DFT results

anatase (titanium dioxide), Fe_Ti, spin-polarized, total moment 3 μB at charge state +1 and 4 μB at charge state 0 by HISS (remark: the same atoms are lower as another defect; the host also self-traps holes; such barriers missed their lab check, and real ones can be far lower) → activation barrier for capture of a hole at charge 0, Marcus model 0.00 eV
quartz (silica) (P3221), V_O-Al_Si associate, total spin moment of 0 μB in the +1 charge state and 1 μB in the 0 charge state, with a metastable structure in the +1 charge state by r2SCAN (remark: it has rearranged away from the named sites; one charge is never the lowest (negative U); other motions may carry the capture; the carrier changes its orbital on the way; one vibration describes it poorly; such barriers missed their lab check, and real ones can be far lower) → Marcus electron-capture barrier, q = +1 0.09 eV
monoclinic hafnium oxide, H_i-Ba_Hf associate, total spin moment of 1 μB in the 0 charge state and 0 μB in the -1 charge state, with a metastable structure in the -1 charge state by r2SCAN (remark: one charge is never the lowest (negative U); from an extrapolated curve; such barriers missed their lab check, and real ones can be far lower) → Marcus electron-capture barrier, q = 0 1.53 eV
diamond cubic silicon, O_Si, spin-polarized, total moment 1 μB at charge state +1 and 0 μB at charge state 0 by r2SCAN (remark: it has rearranged away from the named sites; a lower electronic state was found; one charge would lose its carrier to a band; from an extrapolated curve; such barriers missed their lab check, and real ones can be far lower) → activation barrier for capture of a hole at charge 0, Marcus model 0.13 eV
zinc-blende gallium phosphide (F-43m), Ga_P, spin-polarized, total moment 3 μB at charge state +1 and 2 μB at charge state 0 by DD-r2SCAN (remark: the spin is unsure; such barriers missed their lab check, and real ones can be far lower) → Marcus electron-capture barrier, q = +1 2.28 eV, classical thermal barrier for hole capture from the 1D configuration-coordinate model, starting charge state 0 0.04 eV, activation barrier for capture of a hole at charge 0, Marcus model 0.02 eV
wurtzite zinc oxide, V_Zn-In_Zn associate, spin-polarized, total moment 2 μB at charge state +1 and 1 μB at charge state 0 by DD-r2SCAN (remark: such barriers missed their lab check, and real ones can be far lower) → Marcus electron-capture barrier, q = +1 0.65 eV, activation barrier for capture of a hole at charge 0, Marcus model 0.00 eV
diamond-cubic germanium, C_Ge-C_Ge associate, total spin moment of 0 μB in the -2 charge state and 1 μB in the -3 charge state, with a metastable structure in the -2 charge state by DD-r2SCAN (remark: a lower electronic state was found; the pair isn't bound at some charges; other motions may carry the capture; such barriers missed their lab check, and real ones can be far lower) → activation barrier for capture of a hole at charge -3, Marcus model 0.41 eV
baddeleyite (zirconia), N_O, on O bonded to 3 Zr at 2.09 Å on average, magnetization 1 μB per cell at charge +4 and 0 μB per cell at charge +3, not the lowest-energy form at charge +3 by r2SCAN (remark: it has rearranged away from the named sites; one charge is never the lowest (negative U); other motions may carry the capture; from an extrapolated curve; such barriers missed their lab check, and real ones can be far lower) → Marcus electron-capture barrier, q = +4 0.37 eV
c-indium oxide, Co_In, on In bonded to 6 O at 2.18 Å on average, magnetization 1 μB per cell at charge +1 and 2 μB per cell at charge 0, not the lowest-energy form at charge 0 by HISS (remark: a lower electronic state was found; such barriers missed their lab check, and real ones can be far lower) → Marcus electron-capture barrier, q = +1 0.34 eV
β-gallium oxide (C2/m), Sb_Ga, on Ga bonded to 6 O at 2.00 Å on average, magnetization 0 μB per cell at charge +2 and 1 μB per cell at charge +1 by HISS (remark: one charge is never the lowest (negative U); the host also self-traps holes; from an extrapolated curve; such barriers missed their lab check, and real ones can be far lower) → activation barrier for capture of a hole at charge +1, Marcus model 1.63 eV
C (Fd-3m), Al on C's site next to interstitial H, net spin 0 μB at charge 0 and 1 μB at charge -1 by DD-r2SCAN (remark: the pair isn't bound at some charges; other motions may carry the capture; one vibration describes it poorly; the carrier changes its orbital on the way; from an extrapolated curve; such barriers missed their lab check, and real ones can be far lower) → activation barrier for capture of a hole at charge -1, Marcus model 0.43 eV
bixbyite yttrium oxide, Sb_Y, on Y bonded to 6 O at 2.28 Å on average, magnetization 1 μB per cell at charge -1 and 0 μB per cell at charge -2 by HSE06 (remark: one charge is never the lowest (negative U); the host also self-traps holes; such barriers missed their lab check, and real ones can be far lower) → activation barrier for capture of a hole at charge -2, Marcus model 2.11 eV
ordered Hf0.5Zr0.5O2 (Pc), Sb_Hf, total spin moment of 0 μB in the -3 charge state and 1 μB in the -4 charge state, with a metastable structure in the -4 charge state by r2SCAN (remark: one charge is never the lowest (negative U); the same atoms are lower as another defect; one charge would lose its carrier to a band; the host also self-traps holes; from an extrapolated curve; such barriers missed their lab check, and real ones can be far lower) → activation barrier for capture of a hole at charge -4, Marcus model 2.26 eV
3C-silicon carbide (F-43m), Mn_Si, spin-polarized, total moment 2 μB at charge state +1 and 3 μB at charge state 0 by HISS (remark: such barriers missed their lab check, and real ones can be far lower) → Marcus electron-capture barrier, q = +1 1.05 eV, classical thermal barrier for hole capture from the 1D configuration-coordinate model, starting charge state 0 0.85 eV, activation barrier for capture of a hole at charge 0, Marcus model 0.60 eV
beta-silicon nitride, H_i-Si_N associate, on N bonded to 3 Si at 1.74 Å on average, magnetization 1 μB per cell at charge +1 and 0 μB per cell at charge 0 by HSE06 (remark: one charge is never the lowest (negative U); such barriers missed their lab check, and real ones can be far lower) → Marcus electron-capture barrier, q = +1 1.89 eV, activation barrier for capture of a hole at charge 0, Marcus model 0.00 eV
α-alumina (R-3c), H_i-Mg_Al associate, total spin moment of 0 μB in the 0 charge state and 1 μB in the -1 charge state, with a metastable structure in the 0 charge state by HSE06 (remark: one charge is never the lowest (negative U); other motions may carry the capture; one vibration describes it poorly; from an extrapolated curve; such barriers missed their lab check, and real ones can be far lower) → activation barrier for capture of a hole at charge -1, Marcus model 0.25 eV